Calculated properties

According to PET-OMAD-S (machine-learned potential), B1 BeTe has a volume per atom of 18.6 Å3/atom.
According to GGA-PBEsol, tetragonal ordered HfZn₀.₅Cd₀.₅ [P4/mmm] has a basal-plane resistivity scaling figure of merit (ρ_0λ) of 9.030 10⁻¹⁶ Ω m², a ρλ along the c-axis of 22.51 10⁻¹⁶ Ω m², a Poisson's ratio (Voigt–Reuss–Hill average) of 0.334, a polycrystalline P-wave velocity of 3.775 km s⁻¹, a transverse sound velocity v_t of the polycrystalline aggregate of 1.883 km s⁻¹ and an elastic Debye temperature θ_D of 236.8 K.